Calculated properties

La2GeS (I41/amd), temperature: 300 / Boltzmann equation in PET-MAD, on a structure that the potential relaxed and DFT didn't / phonon ⟨Γ/ω⟩ at 300 K (MLIP, BTE) 1.56 % / proportion of lattice thermal conductivity due to interband phonon tunnelling at 300 K (Boltzmann transport, machine-learned interatomic potential) 2.98 % / τ_4ph⁻¹/τ_tot⁻¹ for heat-carrying phonons at T = 300 K (machine-learned potential, Boltzmann equation) 7.1 % / Λ at κ_cum/κ_L = 0.5 (MLP-based phonon BTE, 300 K) 28.1 nm
Nb2Ba3O7 (I4/mmm), temperature: 300 / Boltzmann equation in PET-OMat, on a structure that the potential relaxed and DFT didn't / phonon ⟨Γ/ω⟩ at 300 K (MLIP, BTE) 2.22 % / proportion of lattice thermal conductivity due to interband phonon tunnelling at 300 K (Boltzmann transport, machine-learned interatomic potential) 5.67 % / τ_4ph⁻¹/τ_tot⁻¹ for heat-carrying phonons at T = 300 K (machine-learned potential, Boltzmann equation) 8.6 % / Λ at κ_cum/κ_L = 0.5 (MLP-based phonon BTE, 300 K) 32.2 nm
NbSbO5 (C2/c), temperature: 300 / Boltzmann equation in PET-MAD, on a structure that the potential relaxed and DFT didn't / phonon ⟨Γ/ω⟩ at 300 K (MLIP, BTE) 12.49 %
Y2NS (R-3m), temperature: 300 / Boltzmann equation in PET-MAD, on a structure that the potential relaxed and DFT didn't / phonon ⟨Γ/ω⟩ at 300 K (MLIP, BTE) 0.95 % / proportion of lattice thermal conductivity due to interband phonon tunnelling at 300 K (Boltzmann transport, machine-learned interatomic potential) 0.65 % / τ_4ph⁻¹/τ_tot⁻¹ for heat-carrying phonons at T = 300 K (machine-learned potential, Boltzmann equation) 7.9 % / Λ at κ_cum/κ_L = 0.5 (MLP-based phonon BTE, 300 K) 41.5 nm
α-MnMoO4-type VCrO4, temperature: 300 / Boltzmann equation in PET-OMat, on a structure that the potential relaxed and DFT didn't / phonon ⟨Γ/ω⟩ at 300 K (MLIP, BTE) 1.78 % / proportion of lattice thermal conductivity due to interband phonon tunnelling at 300 K (Boltzmann transport, machine-learned interatomic potential) 7.14 % / τ_4ph⁻¹/τ_tot⁻¹ for heat-carrying phonons at T = 300 K (machine-learned potential, Boltzmann equation) 13.2 % / Λ at κ_cum/κ_L = 0.5 (MLP-based phonon BTE, 300 K) 59.2 nm
Ga2Sc4O (Fd-3m), temperature: 300 / Boltzmann equation in PET-OMat, on a structure that the potential relaxed and DFT didn't / phonon ⟨Γ/ω⟩ at 300 K (MLIP, BTE) 7.53 % / proportion of lattice thermal conductivity due to interband phonon tunnelling at 300 K (Boltzmann transport, machine-learned interatomic potential) 26.39 % / τ_4ph⁻¹/τ_tot⁻¹ for heat-carrying phonons at T = 300 K (machine-learned potential, Boltzmann equation) 7.1 % / Λ at κ_cum/κ_L = 0.5 (MLP-based phonon BTE, 300 K) 13.6 nm
HgSnAs2 (I-42d), temperature: 300, grain: 20 / Boltzmann equation in PET-MAD, on a structure that the potential relaxed and DFT didn't / phonon ⟨Γ/ω⟩ at 300 K (MLIP, BTE) 1.42 % / proportion of lattice thermal conductivity due to interband phonon tunnelling at 300 K (Boltzmann transport, machine-learned interatomic potential) 2.79 % / τ_4ph⁻¹/τ_tot⁻¹ for heat-carrying phonons at T = 300 K (machine-learned potential, Boltzmann equation) 28.6 % / Λ at κ_cum/κ_L = 0.5 (MLP-based phonon BTE, 300 K) 98.9 nm
GdSbTe3 (R3m), temperature: 300 / Boltzmann equation in PET-OMat, on a structure that the potential relaxed and DFT didn't / phonon ⟨Γ/ω⟩ at 300 K (MLIP, BTE) 1.65 % / proportion of lattice thermal conductivity due to interband phonon tunnelling at 300 K (Boltzmann transport, machine-learned interatomic potential) 3.13 % / τ_4ph⁻¹/τ_tot⁻¹ for heat-carrying phonons at T = 300 K (machine-learned potential, Boltzmann equation) 9.8 % / Λ at κ_cum/κ_L = 0.5 (MLP-based phonon BTE, 300 K) 29.7 nm
VTi2O5 (C2/c), temperature: 300 / Boltzmann equation in PET-OMat, on a structure that the potential relaxed and DFT didn't / phonon ⟨Γ/ω⟩ at 300 K (MLIP, BTE) 2.64 % / proportion of lattice thermal conductivity due to interband phonon tunnelling at 300 K (Boltzmann transport, machine-learned interatomic potential) 9.67 % / τ_4ph⁻¹/τ_tot⁻¹ for heat-carrying phonons at T = 300 K (machine-learned potential, Boltzmann equation) 6.5 % / Λ at κ_cum/κ_L = 0.5 (MLP-based phonon BTE, 300 K) 34.1 nm
Co3Na5F12 (P-1), temperature: 300 / Boltzmann equation in PET-OMat, on a structure that the potential relaxed and DFT didn't / phonon ⟨Γ/ω⟩ at 300 K (MLIP, BTE) 7.49 % / proportion of lattice thermal conductivity due to interband phonon tunnelling at 300 K (Boltzmann transport, machine-learned interatomic potential) 47.43 % / τ_4ph⁻¹/τ_tot⁻¹ for heat-carrying phonons at T = 300 K (machine-learned potential, Boltzmann equation) 18.7 % / Λ at κ_cum/κ_L = 0.5 (MLP-based phonon BTE, 300 K) 4.0 nm
VMg4O5 (C2/m), temperature: 300 / Boltzmann equation in PET-OMat, on a structure that the potential relaxed and DFT didn't / phonon ⟨Γ/ω⟩ at 300 K (MLIP, BTE) 1.01 % / proportion of lattice thermal conductivity due to interband phonon tunnelling at 300 K (Boltzmann transport, machine-learned interatomic potential) 3.31 % / τ_4ph⁻¹/τ_tot⁻¹ for heat-carrying phonons at T = 300 K (machine-learned potential, Boltzmann equation) 8.7 % / Λ at κ_cum/κ_L = 0.5 (MLP-based phonon BTE, 300 K) 28.7 nm
CaGeN (P4/nmm), temperature: 300 / Boltzmann equation in PET-MAD, on a structure that the potential relaxed and DFT didn't / phonon ⟨Γ/ω⟩ at 300 K (MLIP, BTE) 1.63 % / proportion of lattice thermal conductivity due to interband phonon tunnelling at 300 K (Boltzmann transport, machine-learned interatomic potential) 2.70 % / τ_4ph⁻¹/τ_tot⁻¹ for heat-carrying phonons at T = 300 K (machine-learned potential, Boltzmann equation) 13.6 % / Λ at κ_cum/κ_L = 0.5 (MLP-based phonon BTE, 300 K) 11.5 nm